DFT results

| compound | symmetry | system | functional | remark | ³³S nuclear quadrupole coupling constant [MHz] | N↑ − N↓ in the atom's Voronoi cell [electrons] |
|---|---|---|---|---|---|---|
| beta-Ga2O3 | C2/m | Fe on Ga's site next to S on O's site, charge 0, spin 5/2, on the O site with 3 Ga at a mean 1.91 Å and the Ga site with 6 O at a mean 2.00 Å, about C1 symmetry, nucleus: S with 2 Ga at 2.18 to 2.28 Å and 1 Fe at 2.31 Å, part of the defect, 2.31 Å from the atom with the most spin | PBEsol on HSE06 geometries | - | -7.90 | 0.167 |
| monoclinic HfO2 | - | H–S defect pair (H_i–S_O), charge 0, spin 1/2, on the O site with 3 Hf at a mean 2.08 Å, about C1 symmetry, nucleus: S with 1 H at 1.84 Å and 3 Hf at 2.39 to 2.57 Å, part of the defect, 1.84 Å from the atom with the most spin | DD-PBE0 on HSE06 geometries | this charge is never the stable one | -20.1 | 0.313 |